| crystal | space group | case | method | remark | result |
|---|---|---|---|---|---|
| La$_3$Rh$_2$AgIn$_3$ | P31m | - | DFT (PBEsol) | - | cell parameter a 7.556 Å; c-axis length 4.205 Å |
| TiMo$_3$C$_2$N$_2$ | P3m1 | neutral vacant Mo site (site 1 of 3), 32-site supercell | DFT (PBEsol) | doubtful | total spin magnetic moment of the cell 0.175 μ_B |
| BaCrS$_2$ | P4/nmm | Cu dopant on a Cr site, on 1 of 8 sublattice sites | r2SCAN meta-GGA | - | energy of substitution 0.82 eV |
| Ag4Cu | I4/m | (110) surface, 13.4 Å film | vdW-DF-C09 | - | near-Fermi-level density of states (DOS, window half-width ≈ 0.2 eV) 0.279 states/eV per atom |